First-principles data

compound  method  remark  result
melt-quenched amorphous Si40N40O20  r2SCAN+rVV10  a learned potential made the glass  average Born effective charge of N -2.27 e; average Born effective charge of O -1.94 e; average Born effective charge of Si 3.25 e
amorphous Zn57In29Ga14 oxide  r2SCAN+rVV10  a learned potential made the glass  average Born effective charge of Ga 2.89 e; average Born effective charge of In 3.20 e; average Born effective charge of O -2.08 e; average Born effective charge of Zn 2.10 e